Computed values

EuO [Fm-3m] by DFT (PBEsol) → net magnetic moment μ 3.46 μB per atom [observed: saturation moment per atom = 3.5 μB (NaCl type, 0 K)]
monoclinic intermetallic NiFe [C2/m] by DFT (r2SCAN) → net magnetic moment μ 1.75 μB per atom [observed: Fe0.5Ni0.5 (alloy, Fm-3m): saturation moment per atom = 1.56 μB (single crystal, 300 K, disordered, volume magnetization)]
CrPS4 [C2/m], sheet, 1 layer by HSE03 → net magnetic moment μ 0.50 μB per atom
orthorhombic intermetallic Co₂RhIr [Pmm2] by DFT (PBE) (remark: doubtful) → net magnetic moment μ 0.94 μB per atom
L10 NiPd by DFT (PBE) → net magnetic moment μ 0.53 μB per atom
(111)-oriented L12 FePd₃ surface, 8.8 Å thick by DFT (PBEsol) → net magnetic moment μ 1.05 μB per atom
(001)-oriented monoclinic intermetallic Co₅Ni surface [P2/m], 18.0 Å thick by DFT-LDA → net magnetic moment μ 1.43 μB per atom
(110)-oriented Heusler SnCo₂Ti surface [Fm3̄m], 6.5 Å thick by DFT (PBE) → net magnetic moment μ 0.01 μB per atom
Ta2VCo6Ni3 [R3m] by WC → net magnetic moment μ 0.11 μB per atom
manganese(II) oxide, thin (001)-oriented layer, around 11 angstroms thick, outermost manganese swapped out for magnesium by PW91 → net magnetic moment μ 1.44 μB per atom
tetragonal intermetallic Ni₂MnFe [P4/mmm] by DFT-LDA → net magnetic moment μ 1.81 μB per atom
(110)-oriented tetragonal intermetallic RuFe₂Ni surface [P4/mmm], 6.3 Å thick by DFT (r2SCAN) → net magnetic moment μ 2.14 μB per atom